Within r²SCAN, the (101) surface plane of B11 AgTi (Ag-terminated, with Ti beneath) is found to have a work function of 4.1 eV.
Within r2SCAN with HSE06 band edges, the hydrogen interstitial (H_i) in Bi2P4O13 in C2/c is found to have a zero phonon line (hole capture at charge -1) of 3.51 eV, a relaxation energy (hole capture at charge -1) of 2.44 eV, an emission peak if radiative (hole capture at charge -1) of 1.07 eV and an emission width at 300 K (hole capture at charge -1) of 0.94 eV.
Within r²SCAN, the (100) surface plane of Ir2La5O12 in C2/m (terminated by 2 La, with 4 O beneath, from the bulk band edges) is found to have an ionization energy of 2.3 eV.
The (201) surface plane of Zn4ZrY3 in P4/mmm (terminated by half a plane of Y, with Zn, Y, Zn and Zr beneath) was studied in r²SCAN, where its tensile surface stress averaged over directions equals 1.3 N/m.
Within r²SCAN, a neutral hafnium vacancy (V_Hf) in perovskite HfCaS3 (Hf-rich) is found to have a change of net moment of 0.0 μB.
Within HSE, the (001) surface plane of scheelite-type VYO4 (terminated by 2 O, with YV beneath, from the bulk band edges) is found to have an electron affinity of 3.9 eV.
A dilute Sb solute in Nb3B3C in Cmcm was studied in r²SCAN (remark: it replaces Nb), where its heat of solution at saturation equals 5.08 eV and its change of volume equals 4.5 Å³ per solute atom.
FeBiLaCaO6 in Pc was studied in r²SCAN, where its states at Fermi level with spin-orbit coupling equals 0.07 per eV per atom.